[TASK] a stack of amorphous Al2O3 on amorphous In3GaZn2O8, interface 1 (remark: one small model of the interface; the same calculation in HSE06 missed its lab check): valence band offset (VBM of amorphous In3GaZn2O8 less that of amorphous Al2O3) = -0.06 eV, conduction band offset (CBM of amorphous Al2O3 less that of amorphous In3GaZn2O8) = 4.10 eV
[rev-vdW-DF2 with spin-orbit coupling] 3-layer stack of BN in Ab Bc Ab stacking, site order bottom to top, uppercase = anion, symmetric double-gate doping, Tel = 300 K, fixed ions (remark: not checked against measurements): share of the carriers on layer 1 from the bottom with 3×10¹³ holes per cm² = 0.47, share of the carriers on layer 2 from the bottom with 3×10¹³ holes per cm² = 0.07, share of the carriers on layer 3 from the bottom with 3×10¹³ holes per cm² = 0.47, share of the carriers on layer 1 from the bottom with 1×10¹³ holes per cm² = 0.46, share of the carriers on layer 2 from the bottom with 1×10¹³ holes per cm² = 0.07, share of the carriers on layer 3 from the bottom with 1×10¹³ holes per cm² = 0.46
[r²SCAN+rVV10] cluster of 5 Rh atoms on the bare ZrN(100) surface, lowest in energy among the heaped or upright isomers: shortest Rh-Rh distance within the cluster = 2.61 Å, shortest distance to a surface N atom = 1.99 Å, net Bader charge on the cluster = -2.37 e, net Hirshfeld spin moment on the cluster = 0.0 μB, adhesion energy against the free cluster frozen in this shape (positive if bound) = 14.44 eV
[PBEsol on HSE06 geometries] 4H-SiC, nearest-neighbor As(Si)–O(C) pair, 4H polytype, charge +2, spin 1/2, on the hexagonal site of C and the quasi-cubic site of Si, about Cs symmetry, nucleus: C with 4 Si at 1.86 to 1.90 Å, 4.62 Å from the atom with the most spin, mean of 2 alike: isotropic ¹³C hyperfine coupling a = 13.2 MHz, axial ¹³C hyperfine coupling b (A∥ = a + 2b) = 1.99 MHz, net spin on the atom (in its Voronoi cell) = 0.021 electrons
[HISS] near-interfacial V_O defect with one H atom added, a-Al₂O₃ on a-InGaZnO₄, 2.0 Å deep in a-Al₂O₃, measured from interface 2 (remark: one site in one model; one charge is only metastable; the passivant doesn't stay bonded at the defect; a nearby site is lower; a lower state of another sort isn't counted; includes a wider rearrangement of the stack; the same calculation in HSE06 missed its lab check): transition level above valence band of amorphous InGaZnO4 (+3/+2) = 4.80 eV, transition level above valence band of amorphous InGaZnO4 (+3/+1) = 3.56 eV
[r2SCAN] β-Si₃N₄ (P6₃/m, No. 176), nearest-neighbor Hf(Si)–P(Si) pair, charge -1, C1 but nearly Cs symmetry, atom: the defect's P, with 3 N and 2 Si as neighbours (remark: the structure may be metastable in r2SCAN): single-atom (Einstein) wavenumber (stiffest axis, with all other atoms held) = 639 cm-1, single-atom (Einstein) wavenumber (middle axis, with all other atoms held) = 537 cm-1, single-atom (Einstein) wavenumber (softest axis, with all other atoms held) = 426 cm-1
[r²SCAN+rVV10] bare copper(100), reaction HfCl4 → HfCl3* + Cl* at a full inhibitor layer of aniline (bound by aniline → C6H6N* + ½ H2; 3.9 per nm²), 1.01 nm² periodic slab model (remark: the inhibitors move aside, over an unknown barrier): reacting Hf-Cl distance at the transition state = 3.46 Å, reacting Cl-Cu distance at the transition state = 2.67 Å
[r2SCAN] β-Ga2O3 (C2/m) with Br on 5.56% of the O sites (3.2×10²¹ cm⁻³), periodic array of neutral dopants, site beside 3 Ga (1 of them tetrahedral), at the undoped r2SCAN lattice, no spin-orbit coupling (remark: the same calculation in HSE06 missed its lab check; forms that distort the whole host were lower): Fermi level above the valence band edge = 4.436 eV, rise of the absorption edge = 1.485 eV, optical effective mass of the electrons = 0.656 m_e, unscreened plasma energy = 2.58 eV
[RPBE//rev-vdW-DF2] Rh₂Si (Pnma, No. 62), (111) surface, outer planes as cut: Si/Si/Rh/Rh at depths of 0.0/0.2/0.8/1.0 Å, axes: 5.5 × 3.9 × 7.4 Å (remark: not checked against measurements): surface energy (at mid-range chemical potentials) = 1.92 J/m2
[harmonic transition-state theory on optB88-vdW//rev-vdW-DF2] CH₃CH₂CH₂CH* dissociation to CH₃CH₂CH₂C* + H* on the CoSi(100) surface exposing both Co and Si (remark: the same calculation in rev-vdW-DF2 missed its lab check on barriers): log10 of the forward rate constant in s⁻¹ (200 °C) = 6.9, log10 of the forward rate constant in s⁻¹ (300 °C) = 8.0, log10 of the forward rate constant in s⁻¹ (400 °C) = 8.8, log10 of the backward rate constant in s⁻¹ (300 °C, per site at unit coverages) = 9.3
[RPBE on rescaled rev-vdW-DF2 geometries] substitutional I atom in the topmost atomic layer of the stepped Ir(211) surface, I moves off-site on relaxation (remark: the same calculation in rev-vdW-DF2 missed its lab check on pure metals; metastable, as the impurity lies lower away from the site): substitution energy (I taken from gaseous HI minus ½ H2, Ir returned to solid Ir) = -1.13 eV, segregation energy (from the like site 4.6 Å deep, negative if this site is favored) = -6.20 eV
[optB88-vdW//rev-vdW-DF2] dissociation of adsorbed CH₃NH into CH₃N* and H* on Al-terminated RuAl(100) (remark: not checked against measurements): reaction energy (each species adsorbed separately) = 0.54 eV
[r²SCAN+rVV10] a free-standing (111) film of 10 cation layers cut from polar orthorhombic (Pca21) ZrO2, polar axis c, with 1 × (OH⁻ added on the positive face and H⁺ added on the negative face) per 46 Å² cell (remark: not checked against measurements): spacing between cation layers 1 and 2 (counted from the polarization's positive face) = 2.976 Å, spacing between cation layers 2 and 3 (counted from the polarization's positive face) = 2.958 Å, spacing between cation layers 3 and 4 (counted from the polarization's positive face) = 2.962 Å, spacing between cation layers 4 and 5 (counted from the polarization's positive face) = 2.964 Å, spacing between cation layers 5 and 6 (counted from the polarization's positive face) = 2.965 Å, spacing between cation layers 6 and 7 (counted from the polarization's positive face) = 2.964 Å
[rev-vdW-DF2] bare rutile TiO2(110), ordered monolayer of the thiol C8H18S (R-SH → RS* + H*, R = octyl, H* on a surface anion), 2.61 molecules per nm², 1 per cell (remark: this kind of calculation missed its lab check; sensitive to the slab's thickness; such changes were mostly too negative): change in work function on coating (the step in the vacuum level, with no band bending) = -0.74 eV
[r²SCAN-D4//ωB97X-D3(BJ)] gas-phase ion-pair formation e⁻ + TaEtCl4 → TaEtCl3⁺ (rearranged) + Cl⁻ + e⁻ (remark: not checked against measurements): thermochemical threshold energy at 0 K = 6.95 eV
[DD-RSH-CAM] rutile GeO₂, Bᵢ (remark: a lower state may be missing; this method missed its lab check): highest stable charge = 3 e, lowest stable charge = 0.00 e